Simulation summary

compound & expt. & theory & elastic stiffness c33 [GPa] & elastic stiffness c44 [GPa] & elastic stiffness c66 [GPa] \\
\hline
C15 MgCu2 & C44 = 42.3 GPa & rVV10 & 126 & 43.1 & 43.1 \\